Formula & System & Theory & Remark & ε(+1/0) − E$_{VBM}$, Al$_{0.25}$Ga$_{0.75}$N [eV] \\
\hline
interfacial N dangling bond backed by three Ga, with F added, in SiO$_2$ on the polar faces of Al$_{0.25}$Ga$_{0.75}$N & N-face Al$_{0.25}$Ga$_{0.75}$N(000$\bar{1}$)/SiO$_2$, interface no. 2, 1.1 Å on the Al$_{0.25}$Ga$_{0.75}$N side & r2SCAN & one site in one model; a metastable level in HSE06; a lower structure may be missing; the carrier is trapped on other atoms nearby; the same calculation in HSE06 missed its lab check & 0.25 \\